Simulation summary

Formula & Space group & Case & Theory & Heat of formation [eV per atom] \\
\hline
Ba2La2Sb3 & I213 & - & r2SCAN+rVV10 & -1.33 \\
Cr2V4N7 & P-6m2 & - & DFT (r2SCAN) & -0.98 \\
La4CuSb4 & P42/nmc & - & DFT (r2SCAN) & -1.32 \\
ordered GeTe0.5S1.5 & Cmm2 & - & r2SCAN+rVV10 & -0.24 \\
Zn24S23 & Pm & - & DFT (LDA) & -0.79 \\
LiAg4F5 & I4 & non-spin-polarized & DFT (r2SCAN) & -1.54 \\
ThMnRh2 & Fm-3m & - & DFT (r2SCAN) & -0.60 \\
Tl3In5S8 & Cc & - & DFT (r2SCAN) & -0.67 \\
Cu2WTe4 & I-42m & - & DFT (r2SCAN) & -0.09 \\
LaW2AsO9 & C2/c & - & DFT (r2SCAN) & -2.44 \\
SrMg6Zn3 & P21/m & - & DFT (r2SCAN) & -0.10 \\
Sr2ZnO3 & Pnma & - & DFT (r2SCAN) & -2.52 \\